Simulation summary

[r2SCAN+U shifted to the HSE06 gap] Rb2FeGeF6 (Immm): long-wavelength refractive index = 1.64, high-frequency dielectric constant = 2.69, index of refraction n for 589 nm light = 1.67, long-wavelength refractive-index anisotropy = 0.005, 589 nm birefringence = 0.006, Abbe no. = 32
[r2SCAN shifted to the HSE06 gap] Ca5MnN5 (Pbcm): long-wavelength refractive index = 2.42, high-frequency dielectric constant = 5.87, index of refraction n for 589 nm light = 2.69, long-wavelength refractive-index anisotropy = 0.078, 589 nm birefringence = 0.173, direct optical absorption onset E_onset at 1 μm⁻¹ = 2.36 eV